First-principles data

We ran DFT (r2SCAN) on Au<sub>5</sub>Sn [R32] ((11-20) biaxial strain, ε = -4.5%) and found that its theoretical band gap is 0.00 eV. As measured, unstrained Au5Sn (R32) has a band gap of 0 eV (a metal, no gap).